crystal  case  method  remark  result
amorphous Si3N4 with 4.3 NH2 and 4.3 NH per nm²  etch step (*N)2SiF2 + HF(g) + HF(g) → (*N)SiF3 + *NH + HF(g) (HF breaking the Si-N back bond, with a second HF as the proton's relay; once the site has reacted with 1 HF), at the Si that starts bonded to F at 1.59, F at 1.60, N at 1.71 and N at 1.73 Å, whose 1.71 Å bond breaks, 1.16 nm² cell  r2SCAN+rVV10  a proton is already shared or passed in the adsorbed state; one patch of a glass that a learned potential made; one site of one small amorphous model; the surface is metastable, as it has a lower form  vibrational zero-point correction to ΔE‡ with respect to the pre-reaction adsorption complex -0.07 eV; zero-point correction ΔE_ZPE to the adsorption energy of the co-adsorbed reactant pair 0.21 eV
fluorinated monoclinic HfO2(-111), with 18.3 F per nm²  ligand transfer F* + TiCl4 → Cl* + TiFCl3, which hands Cl to a top Hf atom (originally bonded to 5 F and 3 O; already with 2 Cl in place of as many F; already 2.8 Å from its original site), 1.31 nm² cell  r2SCAN+rVV10  a ligand has nearly transferred in the adsorbed state; the starting surface has a lower form; the surface is metastable, as it has a lower form  change in zero-point energy from the adsorbed state to the transition state -0.01 eV; zero-point correction to the adsorption energy before reaction 0.03 eV
α-Al₂O₃(0001) slab with a fluorinated surface holding 10.2 F per nm²  ligand transfer F* + Ga(NMe2)3 → NMe2* + GaF(NMe2)2, which hands NMe2 to a top Al atom (originally bonded to 2 O and 2 F), 1.37 nm² surface cell  r2SCAN+rVV10  the saddle may be that of another motion; the starting site has a lower form  change in zero-point energy from the adsorbed state to the transition state -0.04 eV; difference in zero-point vibrational energy between the transition state and the separated reactants 0.00 eV
fivefold-coordinated site on the α-AlF₃ (011̄2) surface  ligand transfer F* + Ga(NMe2)3 → NMe2* + GaF(NMe2)2, which hands NMe2 to a top Al atom (originally bonded to 5 F), 1.92 nm² surface cell  r2SCAN+rVV10  the saddle may be that of another motion  change in zero-point energy from the adsorbed state to the transition state -0.07 eV; difference in zero-point vibrational energy between the transition state and the separated reactants 0.02 eV
clean Si(111)-2x2, adatom model  reaction GeH3C4H9(g) → GeH2C4H9* + H* (dissociative adsorption; GeH2C4H9 goes to the Si adatom and H to the Si rest atom) at an adatom and the nearest rest atom (bare Si and bare Si), 1.54 nm² surface cell  r2SCAN+rVV10  -  ΔE_ZPE of the intrinsic activation barrier (adsorbed state → TS) -0.07 eV; change in the transition-state energy on including ZPE, versus separated reactants -0.09 eV; zero-point energy correction to the adsorption energy before reaction -0.02 eV; ZPE(product) − ZPE(separated reactants) 0.04 eV
Ge(100)-(2×1), with one H on each dimer atom  etch step (*Ge)2(*GeH)Ge• + C2F6(g) → (*Ge)2(*GeH)GeF + CF3(CF2)(g) (the dangling bond taking F from C2F6), 1.28 nm² cell  r2SCAN+rVV10  -  vibrational zero-point correction to ΔE‡ with respect to the pre-reaction adsorption complex -0.09 eV; transition-state ZPVE relative to that of the separated reactants -0.07 eV; ZPE correction to the reactant adsorption energy 0.01 eV; zero-point energy correction to the reaction energy from separated reactants to separated products -0.07 eV
clean Ni(111)  reaction N2H4 → NHNH2* + H* (dissociative adsorption), 0.83 nm² surface cell  r2SCAN+rVV10  -  ΔE_ZPE of the intrinsic activation barrier (adsorbed state → TS) -0.19 eV; change in the transition-state energy on including ZPE, versus separated reactants -0.11 eV; zero-point energy correction to the adsorption energy before reaction 0.08 eV; ZPE(product) − ZPE(separated reactants) -0.06 eV
(101)-oriented alpha-cristobalite SiO₂ with a silanol number of 4.9 OH/nm2 (all single silanols)  reaction O-SnMe3* + H2O → O-SnMe2(OH)* + CH4 (co-reactant's ligand exchange; following O-H* + SnMe4 → O-SnMe3* + CH4; the grafted Sn is bonded to one O of the surface), 1.63 nm² supercell  r2SCAN+rVV10  -  ΔZPE‡ relative to the adsorbed pre-reaction complex -0.16 eV; vibrational zero-point contribution to the saddle-point energy relative to the reactants at infinite separation -0.03 eV; zero-point energy correction to the adsorption energy before reaction 0.13 eV; zero-point energy correction to the reaction energy (separated reactants to separated products) 0.04 eV
adsorbate-free InP(110)  etch step (*Br)(*P)InBr2 → the surface without it + InBr3(g) (InBr3 leaving; once the site has reacted with 3 Br2), 1.47 nm² surface cell  r2SCAN+rVV10  it's only for a move to another site; the saddle may be that of another motion  zero-point-energy contribution to the activation barrier -0.01 eV
otherwise H-covered 4H-SiC(000-1)  reaction PH3(g) → PH2* + H* (dissociative adsorption) at two neighbouring top atoms (bare C and bare C), 0.98 nm² cell  r2SCAN+rVV10  -  ΔE_ZPE of the intrinsic activation barrier (adsorbed state → TS) -0.06 eV; change in the transition-state energy on including ZPE, versus separated reactants 0.08 eV; zero-point energy correction to the adsorption energy before reaction 0.14 eV; ZPE(product) − ZPE(separated reactants) 0.17 eV
H-covered GaN(0001), with one Sc atom in the nearest like top site that isn't bonded to the site  reaction H* + H* → H2(g) (recombinative desorption) at two neighbouring top atoms (Ga-H and Ga-H), H adatoms at 0.75 per surface atom, 1.05 nm² cell  r2SCAN+rVV10  the saddle may be that of another motion  ZPE correction to the activation barrier, measured from an intermediate -0.04 eV
Ta(110) with 0.8 Cl/nm² on the terrace  etch step *TaO + *Cl → TaOCl(g) (the Ta is an adatom, and takes Cl from the terrace), 1.23 nm² surface cell  r2SCAN+rVV10  -  ΔZPE from the path's initial state to the transition state -0.01 eV
F-covered bixbyite In₂O₃(111) with 3.4 F atoms per nm²  ligand transfer F* + HI → I* + HF, which hands I to a top In atom (originally bonded to 3 O and 3 F), 1.78 nm² surface cell  r2SCAN+rVV10  the reagent may bind far more strongly at the surface's O  change in zero-point energy from the adsorbed state to the transition state -0.04 eV; zero-point correction to the adsorption energy before reaction 0.04 eV
otherwise adsorbate-free GaN(112̄0) surface  reaction Cl* + H* → HCl(g) (recombinative desorption) at two bonded surface atoms (Ga-Cl and N-H), 1.14 nm² surface cell  r2SCAN+rVV10  other bonds change too; the saddle covers only part of the step  ZPE contribution to the activation energy -0.12 eV
wurtzite-phase ZnO(0001) ALD starting surface with 5.6 bridging hydroxyls (OH) per nm²  reaction OH* + H2S → SH* + H2O (surface group's replacement), 1.08 nm² surface cell  r2SCAN+rVV10  the polar slab has an unscreened field; the saddle covers only a later part of the step  ΔZPE of the activation barrier, relative to the path's initial state -0.06 eV; change in the transition-state energy on including ZPE, versus separated reactants 0.13 eV
(100) surface of Si₀.₅Ge₀.₅ in the 2×1 reconstruction with one H at each end of every dimer  etch step (*Ge)(*Si)Si(OH)2 + H2O(g) + H2O(g) → (*Si)Si(OH)3 + *GeH + H2O(g) (H2O breaking the Si-Ge back bond, with a second H2O as the proton's relay; once the site has reacted with 1 H2O), reacting Si with initial Si–O 1.64, 1.65 Å, Si–Si 2.36 Å and Si–Ge 2.40 Å, 2.40 Å bond cleaved, 1.22 nm² supercell  r2SCAN+rVV10  one random arrangement of the alloy  vibrational zero-point correction to ΔE‡ with respect to the pre-reaction adsorption complex -0.04 eV; transition-state ZPVE relative to that of the separated reactants 0.17 eV; zero-point correction ΔE_ZPE to the adsorption energy of the co-adsorbed reactant pair 0.21 eV; zero-point energy correction to the reaction energy from separated reactants to separated products 0.02 eV
LiF (100) surface  ligand transfer F* + SOCl2 → Cl* + SOFCl, which hands Cl to a top Li atom (originally bonded to 5 F), 1.18 nm² surface cell  r2SCAN+rVV10  -  change in zero-point energy from the adsorbed state to the transition state 0.02 eV; difference in zero-point vibrational energy between the transition state and the separated reactants 0.04 eV; zero-point correction to the adsorption energy before reaction 0.02 eV; zero-point energy correction to the reaction energy, from separated reactants to separated products 0.01 eV
clean GaAs(111)A-2×2  reaction Zn(CH3)2(g) → ZnCH3* + CH3* (dissociative adsorption; ZnCH3 goes to the As atom and CH3 to the Ga atom) at two bonded surface atoms (bare Ga and bare As), 1.66 nm² cell  r2SCAN+rVV10  -  ΔE_ZPE of the intrinsic activation barrier (adsorbed state → TS) 0.00 eV; change in the transition-state energy on including ZPE, versus separated reactants 0.03 eV; zero-point energy correction to the adsorption energy before reaction 0.03 eV; ZPE(product) − ZPE(separated reactants) 0.05 eV
adsorbate-free NiO(100)  etch step *OH + *OH → *O + H2O(g) (H2O forming from OH and a neighbouring OH; once the site has reacted with 2 HBr), 1.38 nm² surface cell  r2SCAN+rVV10  no Hubbard U; the initial surface may have a lower form  zero-point-energy contribution to the activation barrier -0.01 eV
ruthenium (0001) surface with a quarter monolayer of oxygen adsorbed at hcp sites in a (2×2) pattern  reaction InMe3 → InMe2* + Me* (dissociative adsorption), 1.01 nm² surface cell  r2SCAN+rVV10  the saddle covers only a later part of the step; the saddle may be that of another motion  ΔZPE of the activation barrier, relative to the path's initial state 0.01 eV; change in the transition-state energy on including ZPE, versus separated reactants 0.03 eV
adsorbate-free ZrN(100)  etch step CHF3(g) → CHF2 (on 2 Zr) + F (on 1 Zr) (CHF3 breaking its C-F bond), 1.36 nm² surface cell  r2SCAN+rVV10  its electronic state is in doubt  change in zero-point energy from the adsorbed state to the transition state -0.10 eV; difference in zero-point vibrational energy between the transition state and the separated reactants -0.08 eV; zero-point correction to the adsorption energy before reaction 0.02 eV; ZPVE correction to ΔE_rxn (product relative to separated reactants) -0.07 eV
clean Co(0001)  reaction CoCp2 → Co(C5H5)* + C5H5* (dissociative adsorption), 0.84 nm² surface cell  r2SCAN+rVV10  the saddle covers only part of the step  ΔE_ZPE of the intrinsic activation barrier (adsorbed state → TS) -0.04 eV; change in the transition-state energy on including ZPE, versus separated reactants -0.04 eV
bare Al(111)  reaction SiH4 → SiH3* + H* (dissociative adsorption), 1.10 nm² cell  r2SCAN+rVV10  -  ΔE_ZPE of the intrinsic activation barrier (adsorbed state → TS) -0.07 eV; change in the transition-state energy on including ZPE, versus separated reactants -0.05 eV; zero-point energy correction to the adsorption energy before reaction 0.02 eV; ZPE(product) − ZPE(separated reactants) -0.05 eV
hydroxylated monoclinic ZrO2(-111), with 4.5 bridging OH per nm²  reaction O-Ti(NMe2)3* + H2O → O-Ti(NMe2)2(OH)* + HNMe2 (co-reactant's ligand exchange; following O-H* + Ti(NMe2)4 → O-Ti(NMe2)3* + HNMe2; the grafted Ti is bonded to two O of the surface), 1.33 nm² cell  r2SCAN+rVV10  -  ΔZPE‡ relative to the adsorbed pre-reaction complex -0.11 eV; vibrational zero-point contribution to the saddle-point energy relative to the reactants at infinite separation 0.01 eV; zero-point energy correction to the adsorption energy before reaction 0.12 eV; zero-point energy correction to the reaction energy (separated reactants to separated products) 0.05 eV